Crystal, Symmetry, System, Theory, Average outward breathing displacement of the defect's nearest neighbours [Å], Greatest distance moved by any host atom [Å]
GeSi3O8, "Cmmm, #65", "point defect Vac_{Si}⁰ (site 2 of 2), simulation box of 24 atoms", PBEsol, 0.101, 0.121
SiGe, "Imm2, #44", "point defect Si_{Ge}⁰ (site 5 of 5), simulation box of 30 atoms", PBEsol, -0.038, 0.039
SbBN2, P-3m1, "neutral Sb vacancy, 32-atom cell", rev-vdW-DF2, -0.228, 0.229
InGaAl2N4, "P-42m, #111", "point defect Ga_{In}⁰, simulation box of 32 atoms", LDA, -0.142, 0.142
Ni2MnSi, Fm-3m, "neutral Si vacancy, 32-atom cell", PBEsol, 0.002, 0.031
Ga2AsSb, "Pmm2, #25", "point defect Ga_{As}⁰ (site 2 of 3), simulation box of 24 atoms", PBEsol, -0.022, 0.054
W2MoN3, "P-6m2, #187", "point defect Vac_{N}⁰ (next to 6 W), simulation box of 24 atoms", r²SCAN, -0.030, 0.044
Ti4CN3, "Pm-3m, #221", "point defect Vac_{Ti}⁰ (next to 2 C and 4 N), simulation box of 32 atoms", PBEsol, 0.044, 0.071
WMo, "C2/m, #12", "point defect Vac_{Mo}⁰ (next to 4 Mo and 4 W), simulation box of 24 atoms", r²SCAN, -0.011, 0.042
RuCoNiAl, "F-43m, #216", "point defect Al_{Ni}⁰, simulation box of 32 atoms", PBEsol, 0.020, 0.029
CuAl2-type CrSb2, -, "point defect Sb_{Cr}⁰, simulation box of 24 atoms", PBEsol, 0.139, 0.184
In2Al3As5, "Cm, #8", "point defect Vac_{As}⁰ (site 4 of 5), simulation box of 30 atoms", r²SCAN, -0.259, 0.485
SrMg4Ti, "P-6m2, #187", "point defect Mg_{Ti}⁰, simulation box of 36 atoms", LDA, 0.230, 0.230
HfZrSi2O8, "I-4m2, #119", "point defect Vac_{Si}⁰ (site 1 of 2), simulation box of 36 atoms", PBE, 0.073, 0.106
AlWRu, "P3m1, #156", "point defect W_{Ru}⁰, simulation box of 27 atoms", r²SCAN, 0.019, 0.073
TlI, "I4/mmm, #139", "point defect Vac_{Tl}⁰, 32-atom simulation cell, +1% equibiaxial strain parallel to (001)", PBE, 0.076, 0.100